Computed values

Compound, Symmetry, System, Functional, Remark, Result
K4AgAlSn2, "C2/m, #12", -, GGA-PBEsol, doubtful: the gap is so narrow that the bands may be inverted, reciprocal of the direction-averaged inverse hole effective mass 0.824 m_0
VHfZrNbO8, "I-4, #82", pressure: 3 GPa, HSEsol, -, largest local magnetic moment (spin contribution) 1.848 μ_B